According to DFT (PBE), bismuth oxide (Bi<sub>2</sub>O<sub>3</sub>) (space group #227) has a magnetic moment of 0.00 μB/atom.
At the vdW-DF3-opt2 level, TlAuSe3 (space group C2/c) shows a magnetic moment of 0.00 μB/atom.
At the r2SCAN+rVV10 level, Au1 Cl1 I1 (space group #72) shows a magnetic moment of 0.00 μB/atom.
According to DFT (PBE), Au1 Li3 S2 (space group #72) has a magnetic moment of 0.00 μB/atom.
According to r2SCAN meta-GGA, Ca(OH)Cl (space group P63mc) has a magnetic moment of 0.00 μB/atom.
According to r2SCAN meta-GGA, Gd2 Ir1 Tl2 (space group #224) has a magnetic moment of 0.00 μB/atom.
At the r2SCAN meta-GGA level, Al1 Mg2 Ni3 (space group #166) shows a magnetic moment of 0.00 μB/atom.
At the r2SCAN meta-GGA level, LaMg2Ag (space group R-3m) shows a magnetic moment of 0.00 μB/atom.
According to r2SCAN+rVV10, Br2 Cl1 Rh1 (space group #70) has a magnetic moment of 0.00 μB/atom.
According to DFT (PBE), zinc cyanamide (ZnCN<sub>2</sub>) (space group #166) has a magnetic moment of 0.00 μB/atom.
According to r2SCAN+rVV10, Ac1 Cl6 Cs2 Na1 (space group #225) has a magnetic moment of 0.00 μB/atom.
According to DFT (PBE), B1 Pd3 V1 (space group #221) has a magnetic moment of 0.72 μB/atom.